First-principles data

At the scalar-relativistic r2SCAN level, a pair of neutral Be and Br atoms in vacuum (lowest electronic state found, spin-unrestricted) shows an expectation value of S² (1.4 Å apart) of 0.75, an expectation value of S² (1.5 Å apart) of 0.75 and an expectation value of S² (1.6 Å apart) of 0.75.
According to rev-vdW-DF2 on r2SCAN+rVV10 geometries, one NH3 molecule in hydrogenated a-C containing 36 atom % H (C96H54 supercell) (at one cell's bottleneck, in a ring of 17 C atoms, centred 1.54 Å from the nearest atom of the undisturbed glass, closest contact H to H 1.67 Å) (remark: not checked against measurements; the glass is a bond-switching model; for the intact gas, which may also react with the glass) has a barrier to permeation (highest point of the easiest path through the glass, relative to the free gas) of 1.87 eV and a barrier to diffusion (highest point of the easiest path through the glass, relative to the lowest site) of 2.14 eV.